A Zn atom (bonded to 5 O at 1.97 to 2.35 Å) in amorphous In-Zn-O with In:Zn = 1:2 (defect-free, quenched sample 3) was studied in r2SCAN (remark: such values missed their lab check; a learned potential made the glass), where its nuclear quadrupole coupling constant C_Q of ⁶⁷Zn equals 25.1 MHz and its ηQ equals 0.57.